{"compound": "CeAmV2O8", "space_group": "No. 119", "method": "r2SCAN+U", "local magnetic moment on Ce [μ_B]": 0.85, "local magnetic moment on Am [μ_B]": 5.52}
{"compound": "Cs2SnF6 (cesium hexafluorostannate)", "space_group": "No. 164", "method": "r²SCAN", "E_f [eV per atom]": -3.02}
{"compound": "MnNi5Rh2", "space_group": "Pbam", "method": "r²SCAN", "maximum ρλ over the transport axes [×10⁻¹⁶ Ω m²]": 12.3, "current spin polarization [%]": 54}
{"compound": "double perovskite Pr2CoTiO6", "method": "r2SCAN+U", "principal component of the electric field gradient at the cobalt site [×10²¹ V/m²]": 10.5, "Co quadrupolar asymmetry parameter ηQ": 0.30, "magnitude of CQ(Co) [MHz]": 106, "highest-frequency Co NQR line [MHz]": 22.6, "principal component of the electric field gradient at the titanium site [×10²¹ V/m²]": 0.77, "Ti quadrupolar asymmetry parameter ηQ": 0.82}
{"compound": "CrMn", "space_group": "Imma", "method": "r²SCAN", "remark": "may be wrong, to judge by measurements", "mean local plus induced spin moment per Cr atom [μ_B]": 3.29, "mean local plus induced spin moment per Mn atom [μ_B]": 3.71}
{"compound": "YScS2", "space_group": "No. 160", "method": "r²SCAN", "incompressibility [GPa]": 99}
{"compound": "Ti6C3O2", "space_group": "No. 12", "method": "r²SCAN", "per-atom electron population of the occupied Ti(3d) states": 2.7, "band center ε_3d − EF of occupied Ti states [eV]": -3.20, "per-atom electron population of the occupied C(2p) states": 3.4, "band center ε_2p − EF of occupied C states [eV]": -4.02, "per-atom electron population of the occupied O(2p) states": 5.0, "band center ε_2p − EF of occupied O states [eV]": -7.28}
{"compound": "K2In3Cl8", "space_group": "No. 12", "method": "r2SCAN+rVV10", "unscreened Drude plasma frequency ħω_p [eV]": 1.26, "lowest principal unscreened plasma frequency [eV]": 0.07, "ħω of the lowest plasmon [eV]": 1.06, "onset of interband transitions [eV]": 2.39, "optical transparency window width ΔE above the plasmon [eV]": 1.33, "solar absorptance αs (opaque) [%]": 86}
{"compound": "TiFe", "space_group": "Pm-3m", "method": "r²SCAN", "imaginary part of the interband dielectric function at 3 eV": 33, "imaginary part of the interband dielectric function at 5 eV": 10}
{"compound": "CsKTlSb", "space_group": "Amm2", "method": "r2SCAN shifted to the HSE06 gap + spin-orbit coupling", "long-wavelength refractive index": 3.11, "high-frequency dielectric constant ε∞": 9.65, "refractive index at 589 nm": 2.98, "Δn (long-wavelength limit)": 1.338, "refractive-index anisotropy at 589 nm": 0.996, "direct optical absorption onset E_onset at 1 μm⁻¹ [eV]": 0.62}
{"compound": "V3CrGa2C2", "space_group": "No. 156", "method": "r²SCAN", "per-atom electron population of the occupied Ga(4p) states": 2.3, "band center ε_4p − EF of occupied Ga states [eV]": -3.58, "per-atom electron population of the occupied C(2p) states": 3.3, "band center ε_2p − EF of occupied C states [eV]": -4.75}
{"compound": "C5H9Al3FN2O12P3", "space_group": "No. 2", "method": "r2SCAN+rVV10", "K/μ": 2.17, "longitudinal elastic wave velocity (vl) [km/s]": 5.47, "transverse acoustic velocity [km/s]": 2.92, "mean sound velocity vm [km/s]": 3.26, "θD [K]": 442, "κ_min [W m⁻¹ K⁻¹]": 1.3}